Computed values

the reaction MoCp(CO)2(NO)* → MoCp(CO)2* + NO* on Mo(110) precovered with 9.1 CO per nm², 1.75 nm² cell; harmonic transition-state theory on rev-vdW-DF2 (remark: this method missed its lab check on clean surfaces' barriers; the barrier may be too high, as the path starts above the reactants' lowest state; the saddle has no imaginary mode on a rigid slab; a lower path, on which other bonds change too, may exist; any barrier to entering the layer is left out; may be too fast, as any rise to the separated fragments isn't counted); log10 of the reaction probability per collision from the gas (300 °C, if the layer doesn't block it): 0.0
bare (-111) surface of monoclinic HfO2, Cl atom (bonded to Mo; 2.4 Å above the adsorbate-free surface's top heavy atom) of intact adsorbed MoOCl4, 0.76 nm⁻² coverage; r2SCAN on r2SCAN+rVV10 geometries; Bader charge of Cl (ground state): -0.45 e; Bader charge of Cl (with the core hole, counting its charge): 0.11 e; adsorbate's gain of Bader electrons with the core hole (which overstates the charge transfer): 0.23
SiClF* → SiF* + Cl* on Co/Si-terminated CoSi2(110); rev-vdW-DF2; Si-Cl distance in the transition state (breaking bond): 2.63 Å; magnitude of the transition state's imaginary frequency (rigid slab): 102 cm-1; net Bader charge on the adsorbate in the transition state: -0.34 e; zero-point correction to the forward barrier: -0.03 eV
reaction Co(Me-amd)2(g) + 4 Zn(C2H5)2(g) → Co(s) + 4 Zn(g) + 10 C2H4(g) + 4 HCN(g) + 7 H2(g), Me-amd: N,N'-dimethylacetamidinate; ωB97M(2) with measured sublimation enthalpies (remark: the same calculation in ωB97M-V missed its lab check); reaction enthalpy at 298 K: 13.86 eV
α-Al2O3 (#167), substitutional P impurity at the Al site, charge -1, C3 symmetry, atom: the defect's P, with 3 O as neighbours; r2SCAN; on-site force constant (stiffest axis, with all other atoms held): 12.4 eV/Å²; on-site force constant (middle axis, with all other atoms held): 12.4 eV/Å²; on-site force constant (softest axis, with all other atoms held): 9.21 eV/Å²
RuSi (#221), Li diffusing interstitially; r2SCAN (remark: not checked against measurements); migration barrier (in all three dimensions): 0.44 eV; solution energy at the highest saddle (against bulk Li): 5.57 eV; energy of the true interstitial above the lowest form, where it takes a host atom's site: 0.31 eV; migration barrier as a true interstitial, never resting on a host atom's site: 0.25 eV
elementary step WO2Cl2* → WO2Cl* + Cl* on the Si termination of tetragonal WSi2(112) at 5.6 nm⁻² I precoverage, slab cell with a surface area of 1.24 nm²; rev-vdW-DF2 (remark: this method missed its lab check on clean surfaces' barriers; the surface itself rearranges; the layer rearranges into a lower form than its reference; an adsorbed state may be short-lived; the saddle has no imaginary mode on a rigid slab; counts from the reactant's rearranged layer; the top may be too high, as its layer is in a higher form than the reactant's; may include a further rebuilding of the surface); activation barrier from the adsorbed reactant: 0.54 eV
the gas-phase dissociation NiH(dmamp) → Ni(dmamp) + H, dmamp: 1-dimethylamino-2-methyl-2-propoxo; ωB97M-V//ωB97X-D3(BJ) (remark: not checked against measurements); bond dissociation energy at 0 K: 2.82 eV